First-principles data

| compound | symmetry | case | method | result |
|---|---|---|---|---|
| Nb2PdS6 | C2/m | - | r²SCAN+rVV10 | spin polarization P of the electric current (P < 0 for minority spin) 0.00 %; RMS Fermi velocity vF,rms 3.58 10⁵ m/s; minimum plasma energy ħω_p over all directions 0.24 eV; resistivity–mean free path product 71.3 10⁻¹⁶ Ω m²; minimum ρλ over the transport axes 28.4 10⁻¹⁶ Ω m²; ωp,a 0.29 eV |
| glaserite-type Rb1.5Na0.5RuO4 | - | - | r2SCAN meta-GGA | formation energy per atom -1.48 eV/atom |
| SrIn12O19(10-10) slab | P63/mmc | - | r²SCAN+rVV10 | ionisation energy 5.39 eV |
| MgSnBi2 | I-42d | - | r²SCAN+rVV10 | cell volume per atom 37.1 A^3/atom |
| Sc2IrGa | Fm-3m | (110) surface | r2SCAN meta-GGA | E_vac − EF 3.73 eV |
| Cu2GeTeS2 | Imm2 | - | r2SCAN meta-GGA | D_calc 5.19 g/cm³; energy relative to the most stable decomposition products 25 meV/atom; cohesive energy (E_coh) 3.61 eV/atom |
| MgAl2SiN4 | I-42m | - | DD-r²SCANH | DD-r²SCANH Eg(min. direct) − Eg(fundamental) 0.20 eV |
| La2Hf2O5S2 | I4/mmm | - | DD-RSH-CAM with spin-orbit coupling | offset of the lowest direct gap above the band gap calculated with DD-RSH-CAM 0.00 eV |
| ordered Mg0.5Hg0.5Te | I-42d | - | r2SCAN meta-GGA | D_calc 5.75 g/cm³; energy relative to the most stable decomposition products 14 meV/atom; cohesive energy (E_coh) 2.29 eV/atom |
| La3CuGeSe7 | P63 | - | r²SCAN+rVV10 | modulus of rigidity 30 GPa; Young's modulus (Y) 78 GPa |
| HfTi2Al5 | I4/mmm | - | the Boltzmann equation for a metal (on r²SCAN's electron-phonon coupling, with PBEsol's spin-orbit correction) | r2SCAN electron mean free path at 300 K, including any spin-orbit correction 8.1 nm; intrinsic (phonon-limited) resistivity ρe-ph at T = 300 K (r²SCAN plus SOC correction, if any) 21.10 micro-ohm cm; electrical resistivity of a square nanowire 8 nm wide at 300 K (r2SCAN, with any SOC correction) 36.0 micro-ohm cm; Drude momentum relaxation time of electrons at 300 K in r2SCAN, with any spin-orbit coupling correction included 15.0 fs; electrical resistivity anisotropy ratio (max/min) 1.77; smallest principal value of the phonon-limited resistivity tensor at 300 K 18.04 micro-ohm cm |
| Fe3AlSi2 | P4/mmm | - | r2SCAN meta-GGA | formation energy per atom -0.27 eV/atom |